Computed values

Al2SiTe (I-42d) | HSE06 hybrid DFT | magnetization M 0.0 μB/atom
Nb2Be3Si (Fmmm) | r2SCAN meta-GGA | magnetization M 0.0 μB/atom
LiBS2 (I-42d) | HSE06 hybrid DFT | magnetization M 0.0 μB/atom
Y2Zr2N3 (R-3m) | r2SCAN meta-GGA (remark: the magnetic order is undecided) | magnetization M 0.1 μB/atom